Calculated properties

| Compound | Symmetry | System | Theory | Remark | Specific surface energy [J/m²] | observed |
|---|---|---|---|---|---|---|
| tantalum(IV) carbide | No. 186 | (10-10) surface plane, slab thickness = 14.7 Å | DFT (PBE) | doubtful: it includes the strain energy of another functional's geometry | 2.14 | TaC (phase not stated): mean surface energy 1.29 J/m² (1373 K) |
| CoMnTi2 | No. 123 | (1 1 0) surface plane, slab thickness = 6.2 Å | DFT (PBEsol) | doubtful | 2.79 | - |